Simulation summary

DFT (LDA) gives AsTe (Fm-3m) ([001]–[110] shear strain: +2.4%) (remark: doubtful: the k-mesh, or the interpolation on it, may be too coarse) a strain energy of 0.156 meV atom⁻¹ and a stress in shear of 0.149 GPa.
PET-OMat-S+D3(BJ) (machine-learned potential) gives rhombohedral Sb (R-3m) (+1.5% shear strain between [11-20] and [0001]) a strain energy of 0.694 meV atom⁻¹ and a stress in shear of 0.482 GPa.
DFT (PBEsol) predicts that MgZnS2 (P-4m2) (+1.5% biaxial strain in the (001) plane, other dimensions held) has a strain energy of 3.751 meV atom⁻¹ and a mean in-plane stress σ∥ (positive = tensile) of 2.019 GPa.
SevenNet-l3i5 (machine-learned potential) gives Sc8Pt4Cu2ZnCd (P2/m) (-1.6% biaxial strain in the (001) plane) a strain energy of 4.768 meV atom⁻¹ and a mean in-plane stress σ∥ (positive = tensile) of -2.658 GPa.
PET-OMat-S (machine-learned potential) predicts that CoAg2Cu2 (I4/mmm) (+2% biaxial strain in the (001) plane) has a strain energy of 2.176 meV atom⁻¹ and a mean in-plane stress σ∥ (positive = tensile) of 1.170 GPa.
PET-MAD-S 1.6 (machine-learned potential) predicts that ordered In0.5Ga0.5Bi (C2/m) (under biaxial strain of +0.8% in the (001) plane) has a strain energy of 0.615 meV atom⁻¹ and a mean in-plane stress σ∥ (positive = tensile) of 0.408 GPa.
DFT (PBEsol) predicts that a nanosheet of Sb2S3 (uniaxial strain εxx = -1.6%, x ∥ shortest lattice vector) has a strain energy of 1.402 meV atom⁻¹ and an in-plane uniaxial stress (+ tensile, − compressive) of -0.701 N/m.
PET-OMAD-S (machine-learned potential) predicts that chalcopyrite CuGaS2 (I-42d) (under biaxial strain of -1.2% in the (110) plane) has a strain energy of 2.476 meV atom⁻¹ and a mean in-plane stress σ∥ (positive = tensile) of -1.830 GPa.
PET-MAD-S 1.6 (machine-learned potential) gives Y6N5F (C2/m) (+1% biaxial strain in the (001) plane) a strain energy of 3.112 meV atom⁻¹ and a mean in-plane stress σ∥ (positive = tensile) of 3.205 GPa.
PET-MAD-S 1.6 (machine-learned potential) predicts that Hf5Cd4Al (P4/mmm) (+1% biaxial strain in the (001) plane) has a strain energy of 2.123 meV atom⁻¹ and a mean in-plane stress σ∥ (positive = tensile) of 1.657 GPa.
MACE-MPA-0 (machine-learned potential) gives Ru3Ir2Ni2 (R-3m) (under biaxial strain of -1% in the (10-10) plane) a strain energy of 4.481 meV atom⁻¹ and a mean in-plane stress σ∥ (positive = tensile) of -5.455 GPa.
MACE-MPA-0 (machine-learned potential) gives Pt2In (P63/mmc) (under biaxial strain of -1% in the (0001) plane) a strain energy of 3.949 meV atom⁻¹ and a mean in-plane stress σ∥ (positive = tensile) of -3.740 GPa.
MACE-MPA-0+D3(BJ) (machine-learned potential) gives ScGaAlN3 (P3m1) ([0001]–[11-20] shear strain: +1.8%) a strain energy of 1.045 meV atom⁻¹ and a stress in shear of 1.917 GPa.
MACE-MPA-0 (machine-learned potential) predicts that CuAu5In2 (Pmm2) (under biaxial strain of -2% in the (010) plane) has a strain energy of 2.520 meV atom⁻¹ and a mean in-plane stress σ∥ (positive = tensile) of -0.988 GPa.
PET-OMat-S (machine-learned potential) predicts that TiAuAl (P63/mmc) (under biaxial strain of -0.75% in the (10-10) plane) has a strain energy of 1.322 meV atom⁻¹ and a mean in-plane stress σ∥ (positive = tensile) of -1.726 GPa.
PET-OMat-S (machine-learned potential) gives anatase (TiO2) (under biaxial strain of -1% in the (001) plane) a strain energy of 2.040 meV atom⁻¹ and a mean in-plane stress σ∥ (positive = tensile) of -2.715 GPa.
r2SCAN+rVV10 gives SnC2O4 (C2/c) (under biaxial strain of -1.5% in the (001) plane) a strain energy of 1.410 meV atom⁻¹ and a mean in-plane stress σ∥ (positive = tensile) of -0.813 GPa.
rVV10 predicts that SiSe2 (P-3m1) (under biaxial strain of +2.25% in the (0001) plane) has a strain energy of 10.84 meV atom⁻¹ and a mean in-plane stress σ∥ (positive = tensile) of 3.345 GPa.
PET-MAD-S 1.6 (machine-learned potential) gives Ti5Te4 (I4/m) (-1% uniaxial strain along [110]) a strain energy of 0.689 meV atom⁻¹ and a σ_uniaxial (tensile > 0) of -1.064 GPa.
WC predicts that Au3InBi (P3m1) (+3% biaxial strain in the (0001) plane) (remark: doubtful) has a strain energy of 15.82 meV atom⁻¹.
MACE-MPA-0 (machine-learned potential) gives Co2Pd6Ni (Fmmm) (under biaxial strain of -1.5% in the (001) plane) a strain energy of 4.452 meV atom⁻¹ and a mean in-plane stress σ∥ (positive = tensile) of -3.520 GPa.
rev-vdW-DF2 gives Sc2Si4O11 (P-1) (-0.8% uniaxial strain along [100]) a strain energy of 0.427 meV atom⁻¹ and a σ_uniaxial (tensile > 0) of -0.996 GPa.
DFT (r2SCAN) gives 36H-SiC (under uniaxial strain of +4.5% in the [0001] direction) a strain energy of 34.48 meV atom⁻¹ and a σ_uniaxial (tensile > 0) of 22.95 GPa.
MACE-MPA-0 (machine-learned potential) predicts that PdPtCu2O4 (P2/m) (-3% uniaxial strain along [001], other dimensions held) has a strain energy of 9.065 meV atom⁻¹ and a σ_uniaxial (tensile > 0) of -8.766 GPa.